With HSE03, we obtain for a (100)-oriented surface of orthorhombic InGa2As2Sb [Imm2] (4.2 Å film) a calculated minimum direct band gap of 1.870 eV.

Calculations on a (100)-oriented surface of tetragonal BaHgAsF [P4/nmm] (4.4 Å film) with TM yield a calculated minimum direct band gap of 0.715 eV.

Calculations on a sheet of rhombohedral platinum diselenide (PtSe2) [R-3m] (1 layer) with DFT-r2SCAN yield a calculated minimum direct band gap of 1.813 eV.

With DFT-HSE06, we obtain for a (100)-oriented surface of orthorhombic CsPO2H2 [Pnma] (12.7 Å film) a calculated minimum direct band gap of 6.055 eV.